With rev-vdW-DF2, we obtain for BH2 on the (100) surface of rhodium a d_min(B–Rh), adsorbate B to surface Rh of 2.06 angstrom, a d_min(H–Rh), adsorbate H to surface Rh of 1.85 angstrom and a B–H bond distance in the adsorbate of 1.49 angstrom.